At the r²SCAN level, Na$_{3}$SiO$_{3}$(OH)·H$_{2}$O (P2$_{1}$/c) shows a wavenumber of the highest-lying longitudinal polar phonon of 3219 cm⁻¹. At the r²SCAN level, NZP (sodium zirconium phosphate) shows a wavenumber of the highest-lying longitudinal polar phonon of 1239 cm⁻¹.